Calculations on rock-salt MgSe (Fm-3m) with HSE06 hybrid DFT (remark: doubtful) yield a conduction-band effective mass of 0.28 m_e.
Calculations on SrTcO3 (C2/m, #12) with DFT (PBEsol) yield a mh* (harmonic average over directions) of 2.032 m_e, a Hill-averaged shear modulus GH of 40.47 GPa, an E_Hill of 106.3 GPa, a Poisson's ratio νH in the Hill approximation of 0.313 and a longitudinal wave speed cL in a polycrystal of 5.321 km/s.
Calculations on the (010) facet of Cu2HgGeS3Te (Cm, #8) (7.9 Å thick film) with HSE06 hybrid DFT yield an electron affinity of 4.02 eV.
Calculations on the (110) facet of TiTa2C2 (C2/c, #15) (17.7 Å thick film) with HSE06 hybrid DFT yield an electronic density of states near the Fermi level (within about 0.2 eV) of 0.338 states/eV per atom.
With DFT (PBEsol), we obtain for Y4Ag4TeSe7 (P3m1, #156) a mh* (harmonic average over directions) of 0.281 m_e.
Calculations on Cd substituting for Al in Mo5RuAgAl (Pmm2) (1 in 4) with r2SCAN meta-GGA yield an energy of substitution of 2.21 eV.
With DFT (PBEsol), we obtain for Ru3CoAl4 (Fmmm, #69) an electronic density of states near the Fermi level (within about 0.4 eV) of 0.700 states/eV per atom.
Calculations on In4P3Sb (Amm2) with DFT-LDA yield a calculated HOMO-LUMO gap of 0.022 eV.
With PET-OMat-S (machine-learned potential), we obtain for a neutral Pt-on-In antisite (next to 12 Pt) in Pt11In5 (P2/m) (32-atom cell, Pt-rich) an energy of formation of 0.47 eV.
Calculations on the (101) facet of BaCaGa (P4/nmm, #129) (8.6 Å thick film) with vdW-DF3-opt2 (remark: doubtful: it includes the strain energy of another functional's geometry) yield a surface energy σ of 0.58 J/m2.
With DFT (PBEsol), we obtain for the (11-20) facet of InGa4P4As (R3m, #160) (7.9 Å thick film) a surface energy σ of 0.74 J/m2.
With r²SCAN+SOC, we obtain for a neutral vacancy on the Rh sublattice (site 3 of 3) in Mo2IrRh5 (Amm2, #38) (32-atom supercell) an electronic density of states near the Fermi level (within about 0.4 eV) of 0.752 states/eV per atom.